DFT results

HSE06 ΔSCF on r²SCAN+rVV10 geometries predicts that an S atom (in C2H5S; bonded to C, and to Hf of the surface) of reacted EtSH (split into C2H5S (on Hf) and H (on O)) on HfO2 (amorphous, bare surface) (coverage 0.84 per nm²) (remark: its lab check passed, but had no case like this; one small patch, and a learned potential made the glass; other products may be lower) has a core-level S 2p3/2 binding energy (from the vacuum level of the adsorbate-free surface, calibrated to one measured line) of 166.45 eV.